Calculated properties

GGA-PBE gives InAlSc2Y2N6 in No. 5 an YScInN3–YScAlN3 mixing energy (Imm2 endmembers as reference) of 3.425 meV per atom and a mh* (harmonic average over directions) of 0.507 m₀.